First-principles data

Calculations on the band of the antisymmetric N-C stretch of CH3 bonded to N (mixed with the rock of CH3 bonded to N; the lower in wavenumber of 2 such; one mode per cell) at the reacting site after the step O-H* + HfCp(NMe2)3 → O-Hf(C5H5)(NMe2)2* + HNMe2 on (101) surface of α-cristobalite SiO2 with 4.9 Q³ silanols/nm² (1.6 nm² cell) with PBEsol (remark: such values missed their lab check in r2SCAN+rVV10; the product may have lower forms) yield a ν̃_harm of 1130 cm-1.